(11-20) CoPdNi2 surface in P-6m2, 5.1 Å film by DFT-r2SCAN → density of states within about 0.2 eV of the Fermi level 0.860 states/eV per atom, spin polarisation near the Fermi level -57.44 %, largest spin moment on one atom 2.115 μB
AlN in P4_2/mnm, indium-on-aluminum substitution (InAl), 1 in 32 by DFT-HSE06 → substitution energy 3.74 eV
(11-20) HfNb2VN4 surface in P3m1, 7.4 Å film by DFT-r2SCAN (remark: doubtful) → mean distance to the nearest neighbour 2.082 Å, distance between the film's outermost nuclei 6.152 Å, shortest distance between two atoms 1.958 Å
MgCu4In in F-43m, iron-on-copper substitution (FeCu), 1 in 16 by DFT-r2SCAN → lattice constant a 7.000 Å, mean distance from the doped site to its 6 nearest neighbours 2.471 Å, change in volume per atom 0.599 %